First-principles data

r2SCAN+U+rVV10 predicts that KSrCuBr5 (C2/c) has an E_above_hull of 103 meV per atom and a theoretical density of 3.52 g cm⁻³.

r2SCAN gives CaZnGa₂Al (I4̄m2, #119) a plasma frequency ωp of 5.09 eV, a Fermi velocity vF (rms) of 10.2 ×10⁵ m/s, a λ × ρ0 of 20.0 ×10⁻¹⁶ Ω m², a plasma frequency along the direction where it is lowest of 3.42 eV, a largest principal value of ωp of 5.74 eV and a ρλ along the most favorable axis of 16.0 ×10⁻¹⁶ Ω m².

r2SCAN gives Ni₃Ga₂S₂ (R3̄m, #166) an ε″ (interband, 0.5 eV) of 61, an ε″ (interband, 0.75 eV) of 28, an ε″ (interband, 1 eV) of 20, an ε″ (interband, 1.25 eV) of 16, an ε″ (interband, 1.5 eV) of 13 and an ε″ (interband, 2 eV) of 14.

r2SCAN gives NaOH (Pbcm, #57) a number of 2p electrons per oxygen atom in filled states of 5.2, an occupied O 2p band center relative to the valence band maximum of -1.73 eV, a number of 1s electrons per hydrogen atom in filled states of 0.3 and an occupied H 1s band center relative to the valence band maximum of -4.72 eV.